First-principles data

## ScAuAl2(010) in Cmcm
r2SCAN+rVV10 results
vacuum work function: 3.71 eV

## BaPd3Zn2 in P6/mmm, (11-21) surface
DFT-r2SCAN results
vacuum work function: 3.36 eV

## C15 SrPt2(331)
DFT-r2SCAN results
vacuum work function: 3.09 eV

## Pd5Te6(10-1) in C2/m
DFT-r2SCAN results
vacuum work function: 5.00 eV

## ZrRh2Cd in Fm-3m, (331) surface
DFT-r2SCAN results
vacuum work function: 4.12 eV

## Bi3Te2Se2(40-1) in C2/m
r2SCAN+rVV10 results
vacuum work function: 4.19 eV

## HfNi2B2(112) in I4/mmm, NSP calculation
DFT-r2SCAN results
vacuum work function: 4.57 eV

## WRu2Be in Fm-3m, (210) surface
DFT-r2SCAN results
vacuum work function: 4.29 eV

## Co6Ge2Si in Amm2, (100) surface
DFT-r2SCAN results
vacuum work function: 4.39 eV

## LiCu2(210) in Fd-3m
DFT-r2SCAN results
vacuum work function: 3.82 eV

## Ti3AlH in Pm-3m, (111) surface
DFT-r2SCAN results
vacuum work function: 4.42 eV

## LaPd2GaSi(103) in P4/nmm
DFT-r2SCAN results
vacuum work function: 3.79 eV

## CaYIn(10-12) in P6_3/mmc
DFT-r2SCAN results
vacuum work function: 3.30 eV

## Pt5ZnP in P4/mmm, (001) surface
DFT-r2SCAN results
vacuum work function: 5.43 eV

## V2TcOs in Fm-3m, (311) surface
DFT-r2SCAN results
vacuum work function: 4.06 eV

## WSi(201) in P2_13
DFT-r2SCAN results
vacuum work function: 4.64 eV

## PtSnO4 in Cmmm, (010) surface
DFT-r2SCAN results
vacuum work function: 6.24 eV

## Y2Cu2Cd(201) in P4/mbm
DFT-r2SCAN results
vacuum work function: 3.47 eV

## ZrTa3N6(010) in Pmc2_1
DFT-r2SCAN results
vacuum work function: 5.98 eV

## GdAl4(001) in Imma
DFT-r2SCAN results
vacuum work function: 3.99 eV

## ZrTiAs(001) in I4/mmm
DFT-r2SCAN results
vacuum work function: 2.86 eV

## ScCoAl in Cmcm, (001) surface
DFT-r2SCAN results
vacuum work function: 2.90 eV

## Ru2Zn2B(010) in Cmcm
DFT-r2SCAN results
vacuum work function: 3.88 eV

## L21 Pd2ZrIn(331)
DFT-r2SCAN results
vacuum work function: 4.27 eV

## DyPt3Si2(001) in C2/m
DFT-r2SCAN results
vacuum work function: 3.27 eV

## Hf5ZrC6(131) in C2/m
DFT-r2SCAN results
vacuum work function: 4.13 eV

## CuRh2Te4(310) in Fd-3m
DFT-r2SCAN results
vacuum work function: 4.64 eV

## TiV2C2 in R-3m, (01-15) surface
DFT-r2SCAN results
vacuum work function: 4.43 eV

## Hf5C4O(001) in C2/m
DFT-r2SCAN results
vacuum work function: 3.17 eV

## Zr3As in P42/n, (120) surface
DFT-r2SCAN results
vacuum work function: 3.53 eV

## MgAg6Zn6(013) in Immm
DFT-r2SCAN results
vacuum work function: 4.23 eV

## YSc2Mg2 in Cmcm, (151) surface
DFT-r2SCAN results
vacuum work function: 3.59 eV